Cu3AsO4 (I-42m) / derived from HSE06 under pressure (with r2SCAN's cells and pressures) / decrease in the difference between the HSE06 minimum direct and fundamental gaps for a 1% volume expansion: -1 meV